| Compound | Space group | Case | Theory | Remark | Isotropic HFCC of ⁸⁹Y [MHz] | A_dip(⁸⁹Y) (A∥ = A_iso + 2A_dip) [MHz] |
|---|---|---|---|---|---|---|
| cubic yttrium(III) oxide | Ia-3 | Ca_Y-Ge_Y associate, charge +2, spin 1, on the Y site with 6 O at a mean 2.28 Å and the Y site with 6 O at a mean 2.28 Å, about C1 symmetry, nucleus: Y with 6 O at 2.20 to 2.46 Å, 4.7 Å from the atom with the most spin | HSE06 | the isotropic part lacks core polarization | 4.18 | 0.08 |
| hafnon (hafnium(IV) silicate) | - | Y_Hf-V_O associate, charge 0, spin 1/2, about Cs symmetry, nucleus: Y with 7 O at 2.17 to 2.36 Å, part of the defect, 3.66 Å from the atom with the most spin | DD-PBE0 on HSE06 geometries | this charge is never the stable one; the isotropic part lacks core polarization | -10.9 | -2.44 |